DFT results

bare Cu(111), tricarbonyl(trimethylenemethane)ruthenium adsorbed on a full inhibitor layer of CF3COOH (bound by CF3COOH → C2O2F3* + ½ H2; 6.1 per nm²), less one molecule per cell,, 1.48 nm² cell, gas at 10 Pa by transition-state theory on optB88-vdW//r²SCAN+rVV10 (remark: not checked against measurements; with estimated vibrations) -> log10 of the equilibrium fractional coverage by the intact molecule at 250 °C, ignoring reactions -6.3
bare Cu(111) as against amorphous SiO2 with 4.1 × 10¹⁴ OH/cm², initial uptake of bis(tert-butylimido)bis(dimethylamido)molybdenum with no inhibitor, precursor partial pressure 10 Pa by transition-state theory on r²SCAN+rVV10 (no better than guessing on published processes) (remark: this method missed its lab check on sticking probabilities; first steps on ideal surfaces, not a film's selectivity; one patch of a glass that a learned potential made; the slab has a lower form; this approach missed its lab check on selectivity; uptake on SiO2 may be too high) -> log10 of the relative uptake rate on Cu(111) versus SiO2 at 150 °C 0.0, log10 of the relative uptake rate on Cu(111) versus SiO2 at 250 °C 0.0
bare monoclinic HfO2(001), etch step CF3I(g) → CF3 (on 1 O) + I (on 2 Hf) (CF3I breaking its C-I bond), 1.06 nm² cell by r²SCAN+rVV10 (remark: the surface is metastable, as it has a lower form) -> iodine-carbon distance in the transition-state geometry, for the bond that breaks 2.57 angstrom, lower bound on the imaginary-mode wavenumber of the transition state 252 1/cm
a-In–Ga–Zn–O with cation ratio In:Ga:Zn = 2:3:1, O atom (bonded to 2 Ga; 1.95 Å from the defect) at interstitial H (charge +1; as a hydroxyl; nearest metals Ga at 2.6 Å, Zn at 2.6 Å, Ga at 2.6 Å, Ga at 2.9 Å and Ga at 3.3 Å) by LAK on r²SCAN geometries (remark: such values missed their lab check; a learned potential made the glass; the sign means little, as η is near 1) -> ¹⁷O quadrupolar coupling constant C_Q -4.57 MHz
A-lanthanum sesquioxide, La-site Sb, q = 0 by r²SCAN -> ⟨q_Bader⟩ over 4 O atoms at 2.1 Å from the defect centre -1.36 e, Q_O (Bader, single atom at r = 3.1 Å from the defect centre) -1.41 e, ⟨q_Bader⟩ over 2 O atoms at 3.2 Å from the defect centre -1.41 e, ⟨q_Bader⟩ over 3 La atoms at 3.7 Å from the defect centre 2.10 e, Q_O (Bader, single atom at r = 3.9 Å from the defect centre) -1.37 e, ⟨q_Bader⟩ over 4 La atoms at 3.9 Å from the defect centre 2.10 e
3C-SiC [F-43m], O on C's site next to a vacancy of Si, 3C polytype, charge 0, spin 1, about C3v symmetry, nucleus: O with 3 Si at 1.83 Å, part of the defect, 3.46 Å from the atom with the most spin by HSE -> oxygen-17 hyperfine interaction tensor eigenvalue closest to zero 4.46 MHz, ¹⁷O principal hyperfine coupling constant (middle by magnitude) 4.46 MHz, ¹⁷O A-tensor eigenvalue of largest magnitude 4.66 MHz, core correction A_1c to the ¹⁷O Fermi-contact hyperfine coupling 0.13 MHz
diamond cubic elemental silicon [No. 227], defect pair of substitutional Al and a Si vacancy, charge 0, spin 1/2, about C2h symmetry, nucleus: Si with 4 Si at 2.34 to 2.36 Å, 2.36 Å from the atom with the most spin, mean of 4 alike by DD-PBE0 on HSE06 geometries (remark: sensitive to the k-mesh; the isotropic part lacks core polarization) -> ²⁹Si Fermi contact term -3.26 MHz, anisotropic part b of the silicon-29 hyperfine interaction (where A∥ = a + 2b) -2.27 MHz
metallic silver (Ag) [No. 225], Ag vacancy by PBEsol + defect scattering theory -> residual resistivity per atomic percent in the dilute limit 1.61 μΩ cm per at.%
anatase TiO2, (100) film at +3% biaxial strain, space group Imma, the ideal anatase cell's axes, single domain at 0 K and fixed strain by r²SCAN+rVV10 with PBEsol's Born charges and ε∞ (remark: this method missed its lab check) -> effective dielectric constant perpendicular to the film plane over a ±1 MV/cm field range 45.7, field-induced polarization perpendicular to the film at 1 MV/cm 3.96 μC/cm², capacitive energy density at 1 MV/cm (E ⊥ film plane) 1.98 J/cm³
AlCl2 adsorbed on Mo(321) by rev-vdW-DF2 (remark: this method missed its lab check; some starts fell apart, so it may be short-lived) -> ΔE_f (vs. Al(s), HCl(g), H2(g)) -4.82 eV
amorphous-phase Hf2Si2O5N2, reaction Si-N + NH3 → Si-NH2 + H-N of one molecule with one Si-N bond, N bound to 3 Si is displaced from Si with 2 O and 2 N ligands, at a single representative 1.69 Å bond forming Si–N–Si angles of 120° and 151° by rev-vdW-DF2 on r²SCAN+rVV10 geometries (remark: not checked against measurements; a learned potential made the glass; other bonds change too; the search is unsure in glasses with a metal) -> energy of the pre-reaction complex relative to the gas-phase molecule and the bare glass -1.48 eV
hydroxylated m-ZrO2(-111) slab carrying 4.5 bridging OH per nm², bis(2,4-dimethylpentadienyl)ruthenium adsorbed, lateral cell area 1.33 nm², under 10 Pa of gas by transition-state theory on ωB97M-V//r²SCAN+rVV10 (remark: not checked against measurements) -> log10 of the equilibrium fractional coverage by the intact molecule at 250 °C, ignoring reactions -2.8
low quartz (silicon(IV) oxide), defect pair of a vacant Si site and an interstitial H atom, +1 charge state, S = 1, near-C1 symmetry by HSE (remark: such values missed their lab check; not corrected for spin contamination; values under 150 MHz may be the supercell's) -> electron spin dipole-dipole part of the fine-structure parameter D 59904 MHz, spin-spin ZFS parameter abs(E_SS) 46 MHz
the gas-phase ion-pair formation e⁻ + SnOF → SnO⁺ + F⁻ + e⁻ by B2GP-PLYP-D3(BJ)//ωB97X-D3(BJ) (remark: not checked against measurements) -> thermodynamic threshold (T = 0 K) 9.17 eV
CH3Br(ads) on Al3Sc(111) with Al/Sc termination by r²SCAN+rVV10//rev-vdW-DF2 (remark: the same calculation in rev-vdW-DF2 missed its lab check on binding energies) -> Gibbs adsorption energy within the harmonic approximation at 200 °C and 10 Pa 0.41 eV, Gibbs adsorption energy within the harmonic approximation at 300 °C and 10 Pa 0.62 eV, Gibbs adsorption energy within the harmonic approximation at 400 °C and 10 Pa 0.83 eV
monoclinic P21/c Hf0.5Zr0.5O2 with 6.25% cation-site Sr doping and 3.12% of O sites vacant for charge compensation, cell and ions relaxed to zero stress, single Hf15Zr15Sr2O62 SQS cell by HSE (remark: not checked against measurements) -> theoretical energy gap (counting any defect levels) 5.39 eV
gas-phase dissociative ionization e⁻ + Al(OEt) → Al + OEt⁺ (rearranged) + 2 e⁻ by B2GP-PLYP-D3(BJ)//ωB97X-D3(BJ) (remark: not checked against measurements) -> thermodynamic threshold (T = 0 K) 11.32 eV
diffusion of the Si vacancy along the (114)[1-10] symmetric tilt grain boundary in C11b MoSi2 by r²SCAN (remark: not checked against measurements) -> segregation energy referenced to the identical defect in bulk MoSi2 (negative values favor segregation) -2.53 eV
thermal ALD of Ir on Ir(211) from Ir(acac)(CO)2, then O3, then H2, doses: 10 Pa for 2 s then 100 Pa for 10 s then 100 Pa for 10 s, with 5 s purges, acac: acetylacetonate by a mean-field microkinetic model on r²SCAN+rVV10//rev-vdW-DF2 (worse than guessing on published processes) (remark: this model missed its lab check; every site acts as a step edge in the model; the precursor already loosens a ligand as it lands; the model has no sink for the precursor's carbon, so any that stays limits growth; self-limited growth) -> net Ir atom uptake per ALD cycle at 200 °C 4.2 atoms/nm², net Ir atom uptake per ALD cycle at 300 °C 4.3 atoms/nm², net Ir atom uptake per ALD cycle at 400 °C 5.8 atoms/nm²
Pca2₁ ZrO2 with Lu on 3.12% and Nb on 3.12% of the cation sites, cell and ions relaxed to zero stress, single Zr30LuNbO64 SQS cell by r²SCAN+rVV10 (remark: not checked against measurements) -> bulk modulus (Voigt–Reuss–Hill average) 208 GPa, polycrystalline shear modulus in the Hill approximation 108 GPa
elementary step NH2* + * → NH* + H* on Co(0001) by RPBE//rev-vdW-DF2 (remark: not checked against measurements) -> ΔE_rxn (species adsorbed separately) -0.29 eV
SiO on Si-terminated TaSi2(10-12) by rev-vdW-DF2 -> adsorption-induced change in zero-point energy 0.04 eV, Bader charge on the adsorbate (net) -1.02 e, work-function difference between the surface with and without the adsorbate, one adsorbate per 1.53 nm² -0.03 eV, top harmonic vibrational frequency of the adsorbed species 529 1/cm
isolated Ru adatom at the B-type step of Ru(0001), triangular microfacet, with every third step-edge site occupied by Ti by transition-state theory on RPBE with PBEsol's prefactor (remark: the same calculation in r2SCAN+rVV10 missed its lab check on barriers; the adatom is metastable, as it's lower once it enters or rearranges the surface; functionals disagree on its spin; the added element's arrangement is assumed) -> rate constant k(25 °C) per path for hops along the step's lower edge 8300 s⁻¹, rate constant k(100 °C) per path for hops along the step's lower edge 380000 s⁻¹, rate constant k(250 °C) per path for hops along the step's lower edge 3e+07 s⁻¹, rate constant k(400 °C) per path for hops along the step's lower edge 3.3e+08 s⁻¹
gaseous BHF2, 10 Pa diluted in 100 Pa N2 by unimolecular rate theory on r²SCAN-D4//PBE0-D3(BJ) (remark: the same calculation in ωB97M-V missed its lab check on main-group rates) -> log10(k_tot/s⁻¹) for one-step unimolecular decomposition at 100 °C -45.6, log10(k_tot/s⁻¹) for one-step unimolecular decomposition at 200 °C -33.5, log10(k_tot/s⁻¹) for one-step unimolecular decomposition at 300 °C -25.6, log10(k_tot/s⁻¹) for one-step unimolecular decomposition at 400 °C -20.1